Simulation summary

The (Ga_In–N_O) defect complex in bixbyite indium oxide (Ia-3, no. 206) (charge +3, spin 1, on the In site with 6 O at a mean 2.19 Å, about C1 symmetry, nucleus: In with 5 O at 2.09 to 2.17 Å, 2.87 Å from the atom with the most spin) was studied in r²SCAN on HSE06 geometries (remark: the ground state is unsure; the isotropic part lacks core polarization), where its isotropic ¹¹⁵In hyperfine coupling a equals -18.9 MHz and its axial ¹¹⁵In hyperfine coupling b (A∥ = a + 2b) equals 2.37 MHz.